Simulation summary

| Formula | System | Functional | Weight of Sn-centered 5s orbitals in the vertical-ionization hole orbital [%] | Weight of Sn-centered 5p orbitals in the vertical-ionization hole orbital [%] | Weight of Cl-centered 3p orbitals in the vertical-ionization hole orbital [%] | Weight of F-centered 2p orbitals in the vertical-ionization hole orbital [%] | Fraction of the vertically ionized orbital outside the occupied free-atom shells [%] | RMS radius of the orbital vacated by vertical ionization [Å] |
|---|---|---|---|---|---|---|---|---|
| gaseous SnF2Cl | name: chlorodifluorotin | ωB97M-V//ωB97X-D3(BJ) | 36 | 22 | 20 | 18 | 4 | 1.9 |